Computed values

amorphous SiO2 surface bearing 4.1 OH groups per nm², reaction [C5H13O2Si]* + Ru(chd)(CO)3 → [C5H13O2Si]Ru(chd)(CO)2* + CO (Ru(chd)(CO)3 = tricarbonyl(1,3-cyclohexadiene)ruthenium) at a full inhibitor layer of trimethoxy(propyl)silane (bound by Si(nPr)(OMe)3 + H* → SiC5H13O2* + CH4O; 2.8 per nm²), 1.45 nm² cell
functional: ωB97M-V//r²SCAN+rVV10
remark: not checked against measurements; one patch of a glass that a learned potential made; the slab has a lower form
reaction energy to the adsorbed products, relative to the separated reactants: 0.73 eV
ΔE, separated reactants → separated products: 0.87 eV

reaction Ti(CH3CH(CH3)O)2* → Ti(CH3CH(CH3)O)* + CH3CH(CH3)O* on N/Ti-terminated TiN(100)
functional: rev-vdW-DF2
remark: this method puts whole depositions too far uphill
reaction energy relative to isolated adsorbed species, without coadsorbate interactions: 1.86 eV